Simulation summary

Compound & Case & Method & Remark & Net spin moment (charge state +2) [μB] & Length of the N atom's shortest bond, to O (charge state +2) [Å] & Intrinsic atomic orbital (IAO) charge of the N atom (charge state +2) [e] & Largest Hirshfeld spin of one atom, on N (charge state +2) [μB] \\
\hline
an O vacancy with added N near the interface of amorphous SiO2 on amorphous InGaZnO4 (model 2) & 0.5 Å into the amorphous InGaZnO4 from interface 1 & HSE06 hybrid DFT & one site in one model & 1 & 1.416 & -0.50 & 0.63 \\